1. a-InGaZnO$_{4}$ obtained at a quenching rate of 3 K ps⁻¹, O atom (neighbours Ga at 1.86 Å (which has 4 O), Zn at 1.98 Å (5 O), Ga at 2.09 Å (6 O), In at 2.39 Å (3 O); 3.49 Å from the defect) at an O vacancy (charge 0; the missing O was bonded to 1 In, 1 Ga and 2 Zn; nearest metals In at 1.5 Å, Ga at 1.8 Å, Zn at 2.2 Å, Zn at 2.7 Å and Ga at 3.5 Å): r2SCAN ΔSCF (remark: not checked against measurements; a learned potential made the glass; includes a lasting rearrangement of the glass) O 1s core-level binding energy shift relative to the O average in the defect-free film 0.13 eV